At the AM05 level, Cr<sub>3</sub>Mn<sub>4</sub>Ru in #47 (remark: doubtful) shows a density of states within about 0.4 eV of the Fermi level of 1.358 states/eV per atom, a spin polarisation near the Fermi level of 9.91 % and a largest spin moment on one atom of 2.032 μB.

According to LDA, AsNi<sub>5</sub>SeTe in #63 has a density of states within about 0.4 eV of the Fermi level of 0.756 states/eV per atom.

At the HSE06 level, a neutral Au antisite on the Ga site (AuGa) (site 2 of 3) in AuCa<sub>4</sub>Ga<sub>3</sub> in #25 (cell size N<sub>atoms</sub> = 32) shows a density of states within about 0.4 eV of the Fermi level of 0.555 states/eV per atom.

According to PBEsol, Al<sub>3</sub>Pt<sub>4</sub>Sc in #166 has a density of states within about 0.4 eV of the Fermi level of 0.339 states/eV per atom.

At the AM05 level, AlSn<sub>2</sub>Y in #123 shows a density of states within about 0.4 eV of the Fermi level of 0.462 states/eV per atom.

At the r²SCAN+rVV10 level, a neutral missing Zr atom (VZr) (7-fold site) in Pb<sub>3</sub>SbZr<sub>5</sub> in #193 (cell size N<sub>atoms</sub> = 36) shows a density of states within about 0.4 eV of the Fermi level of 0.551 states/eV per atom.

According to vdW-DF2, a P substitutional on Si (PSi) (site 1 of 6) in ordered Si<sub>1.5</sub>Ge<sub>0.5</sub>C in #1 (1/12 substitution) has a density of states within about 0.4 eV of the Fermi level of 0.126 states/eV per atom.

According to HISS+SOC, Ge<sub>2</sub>SbTe<sub>3</sub> in #11 has a density of states within about 0.4 eV of the Fermi level of 0.209 states/eV per atom.

According to r²SCAN, the neutral Hf self-interstitial (Hf<sub>i</sub>) in CaHf<sub>3</sub>N<sub>4</sub> in #194 (cell size N<sub>atoms</sub> = 48) has a density of states within about 0.4 eV of the Fermi level of 0.240 states/eV per atom.

At the optB88-vdW level, the neutral Ni self-interstitial (Ni<sub>i</sub>) in Ir<sub>3</sub>Ni<sub>4</sub>PtSi<sub>8</sub> in #6 (cell size N<sub>atoms</sub> = 32) shows a density of states within about 0.4 eV of the Fermi level of 0.252 states/eV per atom.

At the r²SCAN level, Ni<sub>2</sub>RuW in #119 shows a density of states within about 0.4 eV of the Fermi level of 0.908 states/eV per atom.

At the PBEsol level, Hf2W2C3Si in P63/mmc shows a density of states within about 0.4 eV of the Fermi level of 0.351 states/eV per atom.

At the HSE06 level, a neutral Zn antisite on the Pt site (ZnPt) in BaPtZn in #194 (cell size N<sub>atoms</sub> = 36) shows a density of states within about 0.4 eV of the Fermi level of 0.394 states/eV per atom.

At the r²SCAN level, B<sub>3</sub>CMo<sub>4</sub>Ta<sub>2</sub> in #38 shows a density of states within about 0.4 eV of the Fermi level of 0.500 states/eV per atom.

At the MS-PBEl level, a neutral missing Ni atom (VNi) (site 1 of 2) in GaNi<sub>2</sub>Pt in #119 (cell size N<sub>atoms</sub> = 32) shows a density of states within about 0.4 eV of the Fermi level of 1.122 states/eV per atom.

At the HSE06 level, K substituting for Sr in SrRuRhP2 in I-4m2 (1 in 5) shows a density of states within about 0.4 eV of the Fermi level of 0.210 states/eV per atom.

At the AM05 level, Al<sub>10</sub>As<sub>3</sub>P<sub>5</sub>Sb<sub>2</sub> in #6 shows a density of states within about 0.4 eV of the Fermi level of 0.288 states/eV per atom.

According to r²SCAN+rVV10, an Ag substitutional on Ni (AgNi) (site 2 of 2) in Al<sub>5</sub>Ni<sub>4</sub>Ti in #123 (1/16 substitution) has a density of states within about 0.4 eV of the Fermi level of 0.468 states/eV per atom.

According to BLYP, a Hg substitutional on Al (HgAl) in AlCa<sub>4</sub>Zn<sub>2</sub> in #166 (1/4 substitution) has a density of states within about 0.4 eV of the Fermi level of 0.690 states/eV per atom.

According to r²SCAN, the neutral Ba self-interstitial (Ba<sub>i</sub>) in Ba<sub>2</sub>Pd<sub>9</sub>Sr in #12 (cell size N<sub>atoms</sub> = 36) has a density of states within about 0.4 eV of the Fermi level of 0.542 states/eV per atom.

According to HSE06, ZrNiSi2 in Cmcm has a density of states within about 0.4 eV of the Fermi level of 0.184 states/eV per atom.

According to MS1, MoPd<sub>2</sub>Pt<sub>12</sub>V in #139 has a density of states within about 0.4 eV of the Fermi level of 0.998 states/eV per atom.

According to v2-sregTM, a neutral C-on-Si antisite (site 1 of 2) in MoSi2C3 in P63mc (48-atom cell) has a density of states within about 0.4 eV of the Fermi level of 0.308 states/eV per atom.

According to PBEsol, a K substitutional on Ba (KBa) in BaGe<sub>2</sub>Mn<sub>2</sub> in #139 (1/5 substitution) has a density of states within about 0.4 eV of the Fermi level of 0.599 states/eV per atom, a spin polarisation near the Fermi level of -38.19 %, a net spin moment of the cell of 21.72 μB and a largest spin moment on one atom of 2.310 μB.